Task: estimate the HSE06 result for RuCo4Ni (010) (Amm2) (6.3 Å film) (remark: doubtful: it includes the strain energy of another functional's geometry).
Answer: surface energy 1.7 J m-2

Q: What does PET-OMat-S (machine-learned potential) give for BaAu2Sn2 (100) (P4/nmm) (9.5 Å film)?
A: The surface energy is 0.5 J m-2.

Task: estimate the HSE06 result for MnFe2Co (110) (Pmm2) (5.7 Å film) (remark: doubtful: it includes the strain energy of another functional's geometry).
Answer: surface energy 1.9 J m-2

Q: What does r2SCAN give for the (100) surface of ScBiS3 (P21/m) (6.1 Å film)?
A: The surface energy is 0.4 J m-2.

Q: What does PET-OMat-S (machine-learned potential) give for the (10-10) surface of NbMnAs (P-62m) (5.6 Å film) (remark: not the ground state)?
A: The surface energy is 1.7 J m-2.

Task: estimate the HSEsol+SOC result for the (11-20) surface of BiGaTeO6 (P312) (7.8 Å film) (remark: doubtful: it includes the strain energy of another functional's geometry).
Answer: surface energy 1.2 J m-2

Task: estimate the HSE06 result for the (10-10) surface of Fe2Co (P-3m1) (10.3 Å film) (remark: doubtful: it includes the strain energy of another functional's geometry).
Answer: surface energy 2.6 J m-2

Q: What does r2SCAN+D3(BJ) give for ZnGaAsS (11-20) (R3m) (5.9 Å film)?
A: The surface energy is 0.8 J m-2.

Task: estimate the SevenNet-l3i5 (machine-learned potential) result for K2CuCoH6 (11-20) (P-3m1) (8.3 Å film).
Answer: surface energy 0.3 J m-2

Q: What does r2SCAN+D3(BJ)-ATM give for the (001) surface of Ta3WRu2 (Imma) (20.1 Å film)?
A: The surface energy is 3.2 J m-2.

Q: What does r2SCAN give for Au3Ag2In (100) (Pmmn) (4.8 Å film)?
A: The surface energy is 0.7 J m-2.

Q: What does optB88-vdW give for Hf2N (010) (Pnnm) (8.2 Å film) (remark: doubtful: it includes the strain energy of another functional's geometry)?
A: The surface energy is 2.7 J m-2.